Computed values

* the reaction MoOCl4* + SiCl3* → MoOCl3* + SiCl4* on Si-terminated Mo5Si3(110): r²SCAN+rVV10//rev-vdW-DF2 (remark: this method puts whole depositions too far uphill; a bond is so stretched that an adsorbate may be little more than its pieces) Δ_rE for separately adsorbed species 0.34 eV
* aqueous-phase rupture of the Si–O linkage by H3PO4 in tin silicate modeled as the cluster SiF3-OSn(OH)3, 3 additional explicit water molecules, 1 M etchant, associative mechanism: PBE0-D3(BJ)/SMD//B3LYP-D4 (remark: this method missed its lab check; the change with temperature is unreliable; the metal has fewer neighbors than in many solids, so may react far more easily than its film; the metal may hold too few waters; forms with a further bridge, which can be much lower, were left out) log10(k_Eyring/s⁻¹) per bond at 80 °C with 1 mol/L etchant 6.0, log10(k_Eyring/s⁻¹) per bond at 160 °C with 1 mol/L etchant 7.2